First-principles data

## amorphous SiO2 with 4.1 OH per nm², band of the scissor of CH2 bonded to two C (2 modes per cell) at the reacting site after the step O-H* + SiMe3(NC4H8) → O-SiMe2(NC4H8)* + CH4, 1.5 nm² cell
rev-vdW-DF2 results
remark: not checked against measurements; one small patch, and a learned potential made the glass; the product may have lower forms
infrared intensity (per cell, field normal to the surface): 0.0 km/mol